SrLaBiTe (P4/mmm)
functional: DFT-HSE06
calculated least direct gap: 0.14 eV

Cu2ZnSiTe3S (Cm, monoclinic)
functional: DFT-HSE06
calculated least direct gap: 1.26 eV
calculated band gap with spin-orbit coupling: 1.01 eV